1. SiBr2I adsorbed on Si-terminated ZrSi2(021) (axes c < a < b): r²SCAN+rVV10//rev-vdW-DF2 (remark: the same calculation in rev-vdW-DF2 missed its lab check) ΔE$_{f}$ [HBr(g)/SiH$_{4}$(g)/HI(g)/H$_{2}$(g) reference] -3.69 eV
2. BPSG with an atomic ratio B:P:Si = 3:2:14 (modeled as Si$_{28}$B$_{6}$P$_{4}$O$_{75}$), one HCl molecule, at the limiting constriction of one cell, ringed by 5 Si, 1 B, 1 P and 7 O atoms, centre 2.17 Å from the nearest atom of the unperturbed matrix, nearest contact H–O at 1.82 Å: r²SCAN on r²SCAN+rVV10 geometries (remark: not checked against measurements; the glass is a bond-switching model; for the intact gas, which may also react with the glass) permeation activation energy E$_{P}$ (maximum along the most favorable pathway through the glass, measured from the free gas) 1.23 eV, energy barrier for diffusion along the easiest path through the glass (highest point minus lowest-energy site) 1.50 eV